Computed values

Within GGA-PBEsol, Al5P2As2Sb (Cm) (on the lattice of Ga5P2As2Sb) (remark: doubtful: the gap is so narrow that the bands may be crossed or inverted) is found to have a calculated smallest direct gap of 0.689 eV.